Task: estimate the PET-MAD-S 1.6 (machine-learned potential) result for SnGe2STe2 [Imm2].
Answer: lowest Γ-point phonon frequency excluding acoustic modes (imaginary reported as negative) -136.5 cm⁻¹

Q: What does SevenNet-l3i5 (machine-learned potential) give for Cu2ZnGaTe4 [I-4]?
A: The lowest Γ-point phonon frequency excluding acoustic modes (imaginary reported as negative) is 47.87 cm⁻¹.

Task: estimate the SevenNet-0 (machine-learned potential) result for MgHg4Se2Te3 [C2/m].
Answer: lowest Γ-point phonon frequency excluding acoustic modes (imaginary reported as negative) -44.15 cm⁻¹

Q: What does r2SCAN give for Sc2GaAlN4 [I-4] (+3% uniaxial strain along [110], other dimensions held)?
A: The lowest Γ-point phonon frequency excluding acoustic modes (imaginary reported as negative) is 226.7 cm⁻¹, the average ε∞ is 5.738 and the orientationally averaged refractive index in the long-wavelength limit is 2.395.

Task: estimate the PET-OMAD-S (machine-learned potential) result for InCdSb [R3m].
Answer: lowest Γ-point phonon frequency excluding acoustic modes (imaginary reported as negative) 43.68 cm⁻¹

Task: estimate the PET-OMAD-S (machine-learned potential) result for CaAl2Sb2 [R-3m].
Answer: lowest Γ-point phonon frequency excluding acoustic modes (imaginary reported as negative) 69.22 cm⁻¹

Q: What does EAM (force field) give for Ta4W5 [P-3m1]?
A: The lowest Γ-point phonon frequency excluding acoustic modes (imaginary reported as negative) is 88.63 cm⁻¹.

Q: What does PET-OMat-S (machine-learned potential) give for W6Ru7 [R-3m]?
A: The lowest Γ-point phonon frequency excluding acoustic modes (imaginary reported as negative) is -66.33 cm⁻¹.

Task: estimate the PET-OMAD-S (machine-learned potential) result for Ga7As3Bi4 [R3m].
Answer: lowest Γ-point phonon frequency excluding acoustic modes (imaginary reported as negative) 18.95 cm⁻¹

Task: estimate the PET-MAD-S 1.6 (machine-learned potential) result for Al3VC2P2 [P-3m1].
Answer: lowest Γ-point phonon frequency excluding acoustic modes (imaginary reported as negative) 38.63 cm⁻¹

Task: estimate the EAM (force field) result for Mg2PdAl [P63/mmc].
Answer: lowest Γ-point phonon frequency excluding acoustic modes (imaginary reported as negative) -52.92 cm⁻¹

Task: estimate the MACE-MPA-0 (machine-learned potential) result for Ca2MgO3 [P-3m1].
Answer: lowest Γ-point phonon frequency excluding acoustic modes (imaginary reported as negative) 156.3 cm⁻¹